DFT results

- F/Si(100)-(2×1) (1 ML, one F per dimer atom), Sn atom (bonded to 4 N) of intact adsorbed Sn(NMe2)4, θ = 0.85 nm⁻²: PBEsol ΔSCF on r2SCAN+rVV10 geometries (remark: not checked against measurements; at best metastable, as a reacted form is lower; less sure, as electrons probably drifted into a level that the hole pulls down) Sn 3d5/2 core-level shift vs. Sn bonded to 4 N in gas-phase tetrakis(dimethylamido)tin 1.26 eV
- dried amorphous SiO2, with strained, exposed Si and 1.4 free OH per nm², Sn atom (bonded to 4 N, and to O of the surface) of intact adsorbed Sn(NMe2)4, coverage 0.69 per nm²: PBEsol ΔSCF on r2SCAN+rVV10 geometries (remark: not checked against measurements; one small patch, and a learned potential made the glass; the surface is metastable, as it has a lower form) Sn 3d5/2 core-level shift vs. Sn bonded to 4 N in gas-phase tetrakis(dimethylamido)tin 1.27 eV
- clean rutile SnO₂(110), surface Sn atom (bonded to 5 O, and to O of the adsorbate; 1.5 Å below the adsorbate-free surface's top heavy atom; one of 2 alike) beside reacted hexafluoroacetylacetone (enol) (split into C5HF6O2 (on Sn) and H (on O)), θ = 0.78 nm⁻²: PBEsol ΔSCF on r2SCAN+rVV10 geometries (remark: its lab check passed, but had no case like this; other products may be lower) Sn 3d5/2 binding energy shift relative to the substrate peak 0.27 eV